amorphous In-Ga oxide (In:Ga = 1:2), O atom (bonded to 2 In and 1 Ga; to 2 In and 2 Ga without the defect; 3.64 Å from the defect) at an O vacancy (charge 0; the missing O was bonded to 2 In and 1 Ga; nearest metals Ga at 1.6 Å, In at 1.9 Å, In at 2.4 Å, Ga at 3.0 Å and Ga at 3.4 Å) by HSE06 on r²SCAN geometries (remark: such values missed their lab check; a learned potential made the glass) => ¹⁷O NMR quadrupolar coupling parameter C_Q 5.32 MHz